At the PBEsol level, the zirconium titanium nitride ZrTi2N3 (Immm, no. 71) shows a density of states N(E) averaged over approximately E_F ± 0.2 eV of 0.408 states/eV per atom.
At the WC level, the (11-20) surface of BiCu (P63/mmc) (4.4 Å film) shows a density of states N(E) averaged over approximately E_F ± 0.2 eV of 0.259 states/eV per atom.
At the r2SCAN level, the (001) surface of fcc Ir (Fm-3m) (15.3 Å film) shows a density of states N(E) averaged over approximately E_F ± 0.2 eV of 1.007 states/eV per atom.
According to WC, ScAg2Al intermetallic (Fm-3m, no. 225) has a density of states N(E) averaged over approximately E_F ± 0.2 eV of 0.392 states/eV per atom and an average Fermi velocity of 6.102 10⁵ m/s.
At the PBEsol level, the (110) surface of L10 NiFe (P4/mmm) (7.0 Å film) shows a density of states N(E) averaged over approximately E_F ± 0.2 eV of 1.063 states/eV per atom and a highest spin moment of any atom of 2.877 μ_B.
According to PBE, rock-salt ZrN(110) (film 4.8 angstroms in thickness) has a density of states N(E) averaged over approximately E_F ± 0.2 eV of 0.589 states/eV per atom.
According to r2SCAN, the (001) facet of palladium nickel germanide PdNiGe (P4/nmm, no. 129) (film 6.2 angstroms in thickness) (remark: doubtful) has a density of states N(E) averaged over approximately E_F ± 0.2 eV of 0.066 states/eV per atom.
According to PBEsol, C49 TiSi2 has a density of states N(E) averaged over approximately E_F ± 0.2 eV of 0.264 states/eV per atom.
At the LDA level, 1T-TiSe2 shows a density of states N(E) averaged over approximately E_F ± 0.2 eV of 0.311 states/eV per atom and an average Fermi velocity of 4.425 10⁵ m/s.
According to vdW-DF-cx, the (11-20) facet of NiAl3 intermetallic (R-3m, no. 166) (film 7.0 angstroms in thickness) has a density of states N(E) averaged over approximately E_F ± 0.2 eV of 0.506 states/eV per atom.
According to PBE, CoPtCu intermetallic (P3m1, no. 156) has a density of states N(E) averaged over approximately E_F ± 0.2 eV of 0.896 states/eV per atom, an average Fermi velocity of 3.808 10⁵ m/s, a degree of spin polarisation around E_F of -62.75 % and a highest spin moment of any atom of 1.794 μ_B.
According to PBEsol, ordered Hf0.5Ti0.5Si (P2_1/m, no. 11) has a density of states N(E) averaged over approximately E_F ± 0.2 eV of 0.274 states/eV per atom.
According to WC, the (001) surface of Ti (Fm-3m) (6.2 Å film) has a density of states N(E) averaged over approximately E_F ± 0.2 eV of 2.346 states/eV per atom.
According to PBEsol, the (100) surface of AuCu (Pmmn) (5.6 Å film) has a density of states N(E) averaged over approximately E_F ± 0.2 eV of 0.280 states/eV per atom.
At the rVV10 level, the (101) facet of MoCo intermetallic (P4/mmm, no. 123) (film 17.0 angstroms in thickness) shows a density of states N(E) averaged over approximately E_F ± 0.2 eV of 0.875 states/eV per atom.
At the PBEsol level, the (001) surface of Ta3Ge4Si2 (C222) (6.7 Å film) shows a density of states N(E) averaged over approximately E_F ± 0.2 eV of 0.985 states/eV per atom.
According to PBE, delta-WN(11-20) (film 5.7 angstroms in thickness) has a density of states N(E) averaged over approximately E_F ± 0.2 eV of 0.313 states/eV per atom.
At the vdW-DF level, the (100) surface of In2GaAl3As6 (C2/m) (6.8 Å film) shows a density of states N(E) averaged over approximately E_F ± 0.2 eV of 0.240 states/eV per atom.
According to PW91, a (100) thin film of AgIn intermetallic (~7 Å thick, indexed on the ordered crystal's axes) has a density of states N(E) averaged over approximately E_F ± 0.2 eV of 0.429 states/eV per atom.
At the PBE level, HfTiCN(11-20) (R3m, no. 160) (film 4.7 angstroms in thickness) shows a density of states N(E) averaged over approximately E_F ± 0.2 eV of 0.334 states/eV per atom.
According to r2SCAN, rutile RhO2(110) (film 12.7 angstroms in thickness) has a density of states N(E) averaged over approximately E_F ± 0.2 eV of 0.698 states/eV per atom.
At the PW91 level, the (100) surface of FeMoSi2 (P21) (14.0 Å film) shows a density of states N(E) averaged over approximately E_F ± 0.2 eV of 0.778 states/eV per atom, a degree of spin polarisation around E_F of -2.24 % and a highest spin moment of any atom of 1.672 μ_B.
At the WC level, the (100) facet of Au5Ag intermetallic (C2/m, no. 12) (film 21.5 angstroms in thickness) shows a density of states N(E) averaged over approximately E_F ± 0.2 eV of 0.310 states/eV per atom.
At the LDA level, a (0001) thin film of RuIr intermetallic (film thickness ca. 9 Å, {0001} surface in the underlying hexagonal setting, Co substitution at the outermost Ir positions) shows a density of states N(E) averaged over approximately E_F ± 0.2 eV of 1.374 states/eV per atom, a degree of spin polarisation around E_F of -36.17 % and a highest spin moment of any atom of 1.425 μ_B.